Calculated properties

Formula  Space group  Method  Theoretical Eg (HISS) [eV]  Theoretical Eg^dir − Eg (HISS) [eV]
Na₂ZnTe₂  Ibam  HISS  2.63  0.54
LiGaSi₂N₄  Pc  HISS  6.33  0.24
Ba(N₃)Br  P2₁/m  HISS  5.67  0.02
Cs₂AlBS₄  C2  HISS  4.90  0.32